DFT results

## KNbS2 (space group P63/mmc)
r²SCAN results
bulk modulus: 78 GPa